r2SCAN gives La8Co2Ag3 (C2/m) an EFG Vzz (Co) of 9.11 ×10²¹ V/m², an asymmetry parameter of the electric field gradient at Co of 0.30, an absolute value of the nuclear quadrupole coupling constant of cobalt of 92.5 MHz and a maximum cobalt nuclear quadrupole resonance (NQR) frequency of 19.6 MHz.